Computed values

## Zn4In2As3I5 (Amm2, no. 38)
r2SCAN+rVV10 results
density: 5.17 g/cm³
energy above competing phases: 15 meV/atom
cohesive energy: 2.52 eV/atom

## MgTeO4 (I-4, no. 82), no spin
r2SCAN results
density: 2.73 g/cm³
cohesive energy: 4.08 eV/atom

## Hf3CN (R3m, no. 160)
r2SCAN results
density: 13.01 g/cm³
energy above competing phases: 19 meV/atom
cohesive energy: 7.61 eV/atom
states at Fermi level: 0.61 per eV per atom

## Mn-Al compound Mn3Al5 (I4/mmm, no. 139)
r2SCAN results
density: 4.42 g/cm³
energy above competing phases: -10 meV/atom
cohesive energy: 3.74 eV/atom
states at Fermi level: 0.29 per eV per atom

## hafnium(IV) telluride (R-3m, no. 166)
r2SCAN+D4 results
density: 7.40 g/cm³
energy above competing phases: 9 meV/atom
states at Fermi level: 0.12 per eV per atom

## ScSiO2N (C2/m, no. 12)
r2SCAN results
density: 3.70 g/cm³
energy above competing phases: 130 meV/atom
cohesive energy: 6.55 eV/atom

## Ta2Nb2V7Ge (tantalum niobium vanadium germanide) (P-3m1, no. 164)
PBEsol results
density: 9.23 g/cm³
energy above competing phases: -5 meV/atom
states at Fermi level: 0.81 per eV per atom

## HfNb2ON4 (Cmc21)
r2SCAN results
density: 6.86 g/cm³
energy above competing phases: 22 meV/atom
cohesive energy: 6.85 eV/atom

## GePo (P213, no. 198)
r2SCAN+rVV10 results
density: 8.05 g/cm³
energy above competing phases: 120 meV/atom
cohesive energy: 3.14 eV/atom

## Mn5Ti3GeO18 (Cm, no. 8)
r2SCAN results
density: 4.72 g/cm³
energy above competing phases: 40 meV/atom
cohesive energy: 5.54 eV/atom

## ZnAl2SiN4 (Pmc21, no. 26)
r2SCAN results
density: 4.09 g/cm³
energy above competing phases: 7 meV/atom
cohesive energy: 5.36 eV/atom

## Pb2HgSe3 (lead mercury selenide) (R3m, no. 160)
r2SCAN+rVV10 results
density: 7.98 g/cm³
energy above competing phases: 42 meV/atom
cohesive energy: 2.98 eV/atom